{"compound": "NaNbTe2", "space_group": "P63/mmc", "system": "gap: HSE06, wavelength: 1064, thickness: 500", "method": "an independent-particle absorption spectrum (r2SCAN+rVV10, shifted to HSE06's gap)", "remark": "on HSE06's gap", "abs. coeff. (1064 nm) [per μm]": 0.00, "theoretical maximum solar cell efficiency for a film 500 nm thick [%]": 21.8, "real refractive index (1064 nm)": 4.76, "double refraction for 1064 nm light": 2.177}
{"compound": "Cl5CsLi2Pb", "space_group": "P4/mmm", "method": "r2SCAN+rVV10", "formation energy [eV/atom]": -1.96}
{"compound": "Ba7Mg", "space_group": "P4/mmm", "method": "DFT-r2SCAN", "largest atomic magnetic moment [Bohr magnetons]": 0.13, "magnetization [T]": 0.01, "magnitude of the spin polarization at the Fermi level [%]": 20, "E(lowest non-FM order) − E(FM) [meV per magnetic atom]": 70}
{"compound": "SrHg2Cd", "space_group": "Fm-3m", "system": "wavelength: 633, thickness: 10", "method": "PBEsol, for the best-conducting or the mean polarisation", "lowest plasmon energy ħω_p (highest-conductivity or averaged polarization) [eV]": 6.72}
{"compound": "AuGeLu", "space_group": "P63mc", "method": "r2SCAN, from the Fermi surface", "mean free-carrier plasma frequency ωpl [eV]": 1.33}
{"compound": "F3La", "space_group": "R-3c", "measured": "F3La (P-3c1): band gap 9.7 eV", "method": "DFT-HSE06", "calculated energy band gap [eV]": 8.79}
{"compound": "Cd3LaSe5Tl", "space_group": "P3m1", "method": "DD-r2SCANH with spin-orbit coupling", "calculated energy band gap [eV]": 1.68}
{"compound": "CuLi2Si2", "space_group": "I41/amd", "method": "DFT-PBEsol", "volume per atom [A^3/atom]": 13.6}
{"compound": "Au2Cl3Cs5", "space_group": "P2/m", "method": "the Bethe-Salpeter equation (on r2SCAN's bands)", "lowest singlet exciton binding energy from the Bethe–Salpeter equation [eV]": 0.644, "energy of the first non-dark singlet exciton relative to the lowest singlet [meV]": 31, "exciton singlet–triplet splitting [meV]": 476.5}
{"compound": "K2N4TiW", "space_group": "I-4", "method": "DFT-HSE06", "calculated direct gap Eg^dir [eV]": 3.11, "density [g/cc]": 4.36, "formation energy ΔEcp relative to the most competing phases [meV per atom]": -44}
{"compound": "LiO2Pt", "space_group": "Pmmm", "method": "DFT-r2SCAN", "net spin moment [μ_B/atom]": 0.00}
{"compound": "Ge2Mg2Th", "space_group": "P-3m1", "method": "DFT-HSE06", "calculated energy band gap [eV]": 0.12}